Computed values

| compound | space group | theory | result |
|---|---|---|---|
| CaY$_{2}$Te$_{4}$ | P2/m, no. 10 | HSE06 hybrid DFT | theoretical smallest valence-to-conduction band separation at the same k-point 1.22 eV; theoretical band gap with SOC 0.91 eV |
| CaCrF5 | C2/c | r2SCANh | theoretical smallest valence-to-conduction band separation at the same k-point 4.47 eV; D$_{calc}$ 3.16 g/cc; energy relative to competing phases 6 meV/atom |
| SrSi7N10 | Pc | HSE06 hybrid DFT | theoretical smallest valence-to-conduction band separation at the same k-point 5.58 eV; theoretical band gap with SOC 5.35 eV |
| ScInTe3 | Cmc21 | r2SCANh | theoretical smallest valence-to-conduction band separation at the same k-point 1.47 eV; theoretical band gap with SOC 1.08 eV; D$_{calc}$ 5.253 g/cc; energy relative to competing phases 14 meV/atom |
| silicon monosulfide | Pnma, no. 62 | HSE06 hybrid DFT | theoretical smallest valence-to-conduction band separation at the same k-point 1.32 eV |
| Li$_{3}$FeO$_{3}$ | Pnma, no. 62 | HSE06 hybrid DFT | theoretical smallest valence-to-conduction band separation at the same k-point 4.38 eV |
| potassium tungstate | C2/m, no. 12 | HSE06 hybrid DFT | theoretical smallest valence-to-conduction band separation at the same k-point 6.40 eV; theoretical band gap with SOC 6.20 eV |
| GdBO3 | C2/c | HSE06 hybrid DFT | theoretical smallest valence-to-conduction band separation at the same k-point 7.01 eV |
| Bi$_{3}$ScO$_{6}$ | R$\bar{3}$, no. 148 | HSE06 hybrid DFT | theoretical smallest valence-to-conduction band separation at the same k-point 3.62 eV |
| Li$_{2}$MgZnN$_{2}$ | R3m, no. 160 | HSE06 hybrid DFT | theoretical smallest valence-to-conduction band separation at the same k-point 2.63 eV |
| Na3AuO2 | P42/mnm | HSE06 hybrid DFT | theoretical smallest valence-to-conduction band separation at the same k-point 3.00 eV |
| BiMo$_{2}$O$_{7}$(O$_{3}$) | P2$_{1}$/m, no. 11 | HSE06 hybrid DFT | theoretical smallest valence-to-conduction band separation at the same k-point 3.46 eV |
| CdAu$_{2}$SiSeS$_{3}$ | Cm, no. 8 | HSE06 hybrid DFT | theoretical smallest valence-to-conduction band separation at the same k-point 1.80 eV; D$_{calc}$ 6.29 g/cc; energy relative to competing phases 154 meV/atom |
| MgHgSi$_{2}$P$_{4}$ | I$\bar{4}$, no. 82 | HSE06 hybrid DFT | theoretical smallest valence-to-conduction band separation at the same k-point 2.22 eV; theoretical band gap with SOC 2.19 eV |
| Bi2TiO5 | Cmc21 | HSE06 hybrid DFT | theoretical smallest valence-to-conduction band separation at the same k-point 3.88 eV |
| Li$_{2}$B$_{2}$S$_{5}$ | Cmcm, no. 63 | HSE06 hybrid DFT | theoretical smallest valence-to-conduction band separation at the same k-point 3.50 eV |